Simulation summary

At the r²SCAN+D4 level, ordered Na0.75Li0.25F (Pm-3m, cubic) shows a V/N of 11.2 Å3/atom.

At the PBE+D3(BJ) level, a free-standing 2D crystal of TiSSe (P3m1, trigonal) (2 layers) shows a nearest-neighbor distance averaged over all atoms of 2.452 Å, a vertical distance between the top and bottom atoms of 8.769 Å and an average layer spacing d_avg of 5.779 Å.

According to GGA-PBE, a (100)-oriented Zr2CsAs2 surface (I4/mmm, tetragonal) (9.1 Å film) (remark: doubtful: it includes the strain energy of another functional's geometry) has an E_surf of 0.88 J m-2.

At the DFT-LDA level, a free-standing 2D crystal of 1T-VS2 (P-3m1, trigonal) (1 layer) shows a cleavage energy of 0.35 J m-2.

According to r²SCAN, a (001)-oriented wolframite-type NbInO4 surface (7.7 Å film) has an ionization potential of 6.86 eV.

According to r²SCAN, a (100)-oriented ordered Sc0.8Al0.2N surface (C2/m, monoclinic) (4.5 Å film) has a workfunction of 3.52 eV.

At the GGA-PBE level, InAu2Sb (P2_1/m, monoclinic) shows a unit cell dimension a of 5.685 Å, a unit-cell parameter b of 5.734 Å, a unit-cell edge length c of 5.756 Å, a density of 11.34 g/cc, a nearest-neighbor distance averaged over all atoms of 2.851 Å and a conventional unit cell angle β of 100.3 °.

At the PBE+D3(BJ) level, a V_Se[0] center (site 3 of 3) in PtTiSSe3 (P3m1, trigonal) (24-atom cell) shows an average outward movement of the atoms coordinating the defect site of -0.003 Å and a maximum change in position of a host atom of 0.046 Å.

According to r²SCAN, a (11-20)-oriented ordered Mg0.5Cd0.5S surface (R-3m, rhombohedral) (7.6 Å film) has an E_surf of 0.80 J m-2.

According to GGA-PBEsol, Si3C (P-4m2, tetragonal) has a N(E) within ~0.4 eV of EF of 0.157 states/eV per atom.

According to optB88-vdW, the (010) surface of TaNbAsP (Imm2) (6.9 Å film) (remark: doubtful: it includes the strain energy of another functional's geometry) has an E_surf of 2.53 J m-2.

In the lab, GeO2 (phase not stated) shows a formation enthalpy of -580 kJ/mol (298 K). According to GGA-PBE, β-quartz GeO2 (P6_222, hexagonal) (remark: doubtful: it includes the strain energy of another functional's geometry) has a ΔHf of -1.50 eV/atom.